First-principles data

OH-terminated amorphous HfO$_2$ (6.7 OH nm⁻²), surface Hf atom (bonded to 6 O, and to F of the adsorbate; 3.1 Å below the adsorbate-free surface's top heavy atom) beside reacted XeF2 (split into Xe (with no bond to the surface) and 2 × F (on Hf)), coverage 0.84 × 10¹⁴ cm⁻² by PBEsol ΔSCF on r2SCAN+rVV10 geometries (remark: its lab check passed, but had no case like this; one small patch, and a learned potential made the glass; other products may be lower; less sure for a transition metal in a compound) → core-level Hf 4f7/2 binding-energy shift (relative to the substrate's own line) 0.17 eV